Ni5In3 in No. 65 by r2SCAN meta-GGA => average partial charge on nickel by Bader partitioning -0.25 e, average partial charge on indium by Bader partitioning 0.42 e
ScPtIn4 in No. 63 by r2SCAN meta-GGA => hyperbolic window width 0.00 eV, average interband dielectric loss factor ε″ over the 800–2500 nm band 45
Zr3Al2O in No. 213 by r2SCAN meta-GGA => EFG Vzz (Zr) -7.50 ×10²¹ V/m², asymmetry parameter η of the Zr EFG tensor 0.70, magnitude of the Zr quadrupole coupling constant 31.9 MHz, highest pure quadrupole resonance frequency of zirconium 8.86 MHz, EFG Vzz (Al) -1.69 ×10²¹ V/m², asymmetry parameter η of the Al EFG tensor 0.00
Cu14AlSi in Amm2 by r2SCAN meta-GGA => free-carrier plasma energy without interband screening 6.24 eV, minimum principal-axis bare plasma energy ħω_p,min 5.85 eV, energy of the lowest plasmon mode 12.37 eV, Q_LSP (−ε′/ε″) at 633 nm 1.3, solar absorptivity of the opaque material 24 %, T_lum (film thickness 10 nm) 30 %
YNiSn2 in No. 71 by r2SCAN meta-GGA => R at λ = 450 nm 49 %, R at λ = 550 nm 51 %, R at λ = 633 nm 53 %, R at λ = 650 nm 53 %
Cu6IrO8Br in Fm-3m by r2SCAN meta-GGA => energy separation to the next valence band of the same spin 0.29 eV
K3Au5Pb in No. 74 by r2SCAN meta-GGA => EFG Vzz (Pb) 37.0 ×10²¹ V/m², asymmetry parameter η of the Pb EFG tensor 0.17
LaZr in No. 57 by r2SCAN meta-GGA => occupation n_5d per La atom 2.4, band center ε_5d − EF of occupied La states -1.17 eV, occupation n_4f per La atom 0.1, band center ε_4f − EF of occupied La states -0.75 eV, occupation n_4d per Zr atom 3.0, band center ε_4d − EF of occupied Zr states -1.24 eV